Q: What does PBEsol on r2SCAN+rVV10 geometries give for a rutile TiO<sub>2</sub> supercell (16 formula units) with 1 Lu substituting for Ti and 1 F for O (most stable ordering identified (Cm), optimized at zero stress, undistorted rutile axes labeled so that a ≤ b) (remark: not checked against measurements; the rutile cell can't hold a distortion that may lower it)?
A: The mean O Born charge Z* parallel to a is -3.00 e, the mean oxygen dynamical effective charge along the b axis is -3.00 e, the average Born effective charge of O along the c axis is -3.68 e, the mean F Born charge Z* parallel to a is -1.74 e, the mean fluorine dynamical effective charge along the b axis is -1.74 e and the average Born effective charge of F along the c axis is -1.84 e.